Calculated properties

Hf6CNO in P312 by r2SCAN -> DOS within ~0.4 eV of EF 0.636 states/eV per atom, largest normal-mode wavenumber at the simulation cell's Brillouin-zone center 601.8 cm⁻¹, mixing energy relative to Hf₆N₂O and Hf₆C₂O in the P-31m structure -1.621 meV per atom
orthorhombic Nb₃Ta₃S₄ in No. 38 by HSE06+D3(BJ) (remark: doubtful: it relaxed to a cell whose proportions differ from the given one's by over 8%) -> DOS within ~0.4 eV of EF 0.410 states/eV per atom, GH 105.2 GPa, Young's modulus E in the Hill approximation 259.6 GPa, largest normal-mode wavenumber at the simulation cell's Brillouin-zone center 388.7 cm⁻¹, ν_VRH 0.234
rhombohedral Ga₃AlNbZr in No. 160 by HSE06 -> DOS within ~0.4 eV of EF 0.316 states/eV per atom, GH 84.40 GPa, Young's modulus E in the Hill approximation 209.8 GPa, largest normal-mode wavenumber at the simulation cell's Brillouin-zone center 421.0 cm⁻¹, mixing energy relative to ZrNbAl₄ and ZrNbGa₄ in the F-43m structure -26.55 meV per atom, ν_VRH 0.243
BaSrMg4Ag6 in P6/mmm by rVV10 -> DOS within ~0.4 eV of EF 0.474 states/eV per atom
L10 PdMn in No. 123, uniaxial strain ε = +2% along [001] by HSE06 -> DOS within ~0.4 eV of EF 0.242 states/eV per atom, largest normal-mode wavenumber at the simulation cell's Brillouin-zone center 209.4 cm⁻¹, largest on-site spin moment 4.521 μ_B, strain energy 1.939 meV per atom, σ (uniaxial, tension positive) 1.894 GPa [experimental value: unstrained PdMn (CuAuI type, P4/mmm): ordered moment 4.4 μB (for Mn, 298 K, neutron diffraction)]
monoclinic Al₆WMoTi₄ in No. 12, ε = +1.6% along [010], all other strain components zero by PBEsol -> DOS within ~0.4 eV of EF 0.608 states/eV per atom, strain energy 2.798 meV per atom, σ (uniaxial, tension positive) 3.746 GPa
monoclinic Y₂SbSe in No. 12 by HSE06 -> DOS within ~0.4 eV of EF 0.329 states/eV per atom
trigonal Sn₃HfS₆Te₂ in No. 156 by r²SCAN+D3(BJ)+SOC -> DOS within ~0.4 eV of EF 0.172 states/eV per atom
tetragonal Co₈RhNi in No. 83 by BLYP -> DOS within ~0.4 eV of EF 1.270 states/eV per atom, spin polarization around the Fermi energy -64.22 %, largest on-site spin moment 1.731 μ_B
hexagonal Ir₆FeNb in No. 187 by GAM (remark: not the ground state) -> DOS within ~0.4 eV of EF 0.786 states/eV per atom, spin polarization around the Fermi energy 19.97 %, largest on-site spin moment 3.175 μ_B
monoclinic Cu₈NbTaTi₂ in No. 12 by rVV10 -> DOS within ~0.4 eV of EF 0.460 states/eV per atom
LaPdGa in Imm2 by vdW-DF-cx -> DOS within ~0.4 eV of EF 0.684 states/eV per atom